{"formula": "cassiterite (stannic oxide)", "case": "Ca on the Sn site, charge 0, spin 1, about C2v symmetry, nucleus: Sn with 6 O at 2.06 to 2.07 Å, 3.63 Å from the atom with the most spin, mean of 2 alike", "xc": "hybrid DFT (HSE06)", "remark": "the isotropic part lacks core polarization", "a_iso(¹¹⁹Sn) [MHz]": 5.94, "anisotropic ¹¹⁹Sn hyperfine coupling constant b (A∥ = a + 2b) [MHz]": -0.25}